A F substitutional on O complexed with a F substitutional on O in monoclinic ZrO2 (#14) (charge +1, spin 1/2, on the O site with 3 Zr at a mean 2.09 Å and the O site with 3 Zr at a mean 2.09 Å, about C1 symmetry, nucleus: F with 3 Zr at 2.15 to 2.29 Å, part of the defect, 2.21 Å from the atom with the most spin) was studied in HSE, where its net spin on the atom (in its Voronoi cell) equals 0.046 electrons and its net p spin on the atom (in its PAW sphere) equals 0.007 electrons. Within PBEsol on rescaled r2SCAN geometries, a freestanding 1.09-nm-diameter nanowire oriented along the [0001] direction of Cu2Al3 (#164) (32 atoms per repeat, as Al19Cu13, 300 K, current along the wire) (remark: not checked against measurements) is found to have a ballistic conductance (Fermi level shifted by -0.2 eV) of 6.67 G₀, a ballistic conductance (Fermi level shifted by -0.1 eV) of 6.87 G₀, a ballistic conductance (Fermi level shifted by +0.1 eV) of 7.97 G₀ and a ballistic conductance (Fermi level shifted by +0.2 eV) of 7.54 G₀. A Be substitutional on Al complexed with a Si substitutional on Al in zincblende AlAs (#216) (charge 0, Cs symmetry, local vibrational mode: the highest of 3) was studied in PBEsol at r2SCAN's lattice, where its harmonic wavenumber (64-site cell, one k-point) equals 486 cm-1. The removal of one surface atom as AlF3(g) on initially clean α-Al2O3(0001) surface after adsorption of 2.9 HF molecules per nm² (1.37 nm² cell) was studied in RPBE//r2SCAN+rVV10 (remark: not checked against measurements; an upper bound), where its removal energy (at the easiest site found, with any ligands taken from the surface) equals 5.73 eV.